Computed values

1. wurtzite GaN [P63mc], Ru on Ga's site, net spin 0 μB at charge +1 and 1 μB at charge 0: DD-r²SCAN (remark: such values missed their lab check) classical (Franck-Condon) emission energy for radiative electron capture at charge +1 0.44 eV, vertical electron photoionization energy of the defect in charge state 0 1.80 eV, vertical emission energy for radiative capture of a hole by the defect in charge state 0 1.89 eV, vertical absorption energy for exciting a valence band electron to the defect at charge +1 3.25 eV